DFT results

Ca3AsBr3 in Pm-3m by MS0 => volume 30.3 Å³/atom